Simulation summary

formula & system & method & remark & E$_{seg}$ (best site, relative to the matching site in bulk TiSi$_{2}$, negative if bound) [eV] \\
\hline
boron incorporated interstitially at the boundary between (011) twins in the C54 phase of TiSi$_{2}$ & solute loading 0.88 atoms nm⁻², a the shortest axis, c the longest & RPBE & not checked against measurements & -0.10 \\